ordered MgTe0.2Se0.8 [P3m1] was studied in r²SCAN+rVV10, where its vibrational free energy (50 K) equals 33 meV/atom, its vibrational free energy (100 K) equals 29 meV/atom, its vibrational free energy (200 K) equals 9 meV/atom, its vibrational free energy (298 K) equals -21 meV/atom, its vibrational free energy (600 K) equals -155 meV/atom and its vibrational free energy (1000 K) equals -392 meV/atom.
Within r²SCAN+U, Bi3CoO7 [Ama2] is found to have a vibrational free energy (50 K) of 56 meV/atom, a vibrational free energy (100 K) of 54 meV/atom, a vibrational free energy (200 K) of 42 meV/atom, a vibrational free energy (298 K) of 22 meV/atom, a vibrational free energy (600 K) of -77 meV/atom and a vibrational free energy (1000 K) of -266 meV/atom.